formula  system  method  remark  energy change from the stoichiometric interface (relative to O2 and N2 at 0 K, uncorrected) [eV per O replaced]
ferroelectric Pca2_1 HfO₂(001) film sandwiched between Mo(110) electrodes under short-circuit conditions  8 cation planes thick, bcc Mo strained to fit the film, abrupt single-domain model, polarization counted from cubic fluorite, with 1/2 O removed and 1/2 N added for each outermost cation at its top interface, polarized away from the top interface  PBEsol with a finer k-mesh on r²SCAN+rVV10 geometries  not checked against measurements; includes any change in the interface's reconstruction  1.95